DFT results

Formula  Symmetry  Functional  Calculated VBM–CBM gap [eV]
KAlF4  I-4m2  GW (G0W0 from PBE)  10.7